Simulation summary

At the LAK on r2SCAN geometries level, an O atom (bonded to 1 In, 1 Ga and 1 Zn at 1.86 to 2.05 Å) in a-InGaZnO$_{4}$ at a low density of 4.75 g/cm³ (quenched structure 5, no defects) (remark: such values missed their lab check; a learned potential made the glass) shows a ¹⁷O QCC (C_Q) of 4.96 MHz.